Calculations on B1 CdO (temperature: 300) with DFT-HSE06 yield a lattice part of the thermal conductivity parallel to c at room temperature (Boltzmann transport theory, HSE06 hybrid DFT) of 9.77 W/(m·K).
Calculations on Sr₂OTe (P4/nmm) (temperature: 300) with DFT-HSE06 yield a lattice part of the thermal conductivity parallel to c at room temperature (Boltzmann transport theory, HSE06 hybrid DFT) of 2.72 W/(m·K).